Q: What does r²SCAN on r²SCAN+rVV10 geometries give for intact adsorbed NEt3 on Cu(111) (clean surface) (surface coverage 1.14 nm⁻²)?
A: The electron work function (EWF) with adsorbate is 3.82 eV.

Task: estimate the r²SCAN on r²SCAN+rVV10 geometries result for intact adsorbed SOCl2 on clean TiN(100) slab (surface coverage 0.86 nm⁻²) (remark: partly dissociated, with a bond stretched by over 18%; at best metastable, as a reacted form is lower).
Answer: electron work function (EWF) with adsorbate 4.22 eV

Q: What does r²SCAN on r²SCAN+rVV10 geometries give for intact adsorbed AlMeCl2 on Ir(111)-(2×2)-O (θ = 1/4, fcc sites) (surface coverage 0.98 nm⁻²) (remark: at best metastable, as a reacted form is lower)?
A: The electron work function (EWF) with adsorbate is 5.90 eV.

Q: What does r²SCAN on r²SCAN+rVV10 geometries give for intact adsorbed Hf(NEtMe)4 on bare W(110) (coverage 0.67 per nm²)?
A: The electron work function (EWF) with adsorbate is 3.23 eV.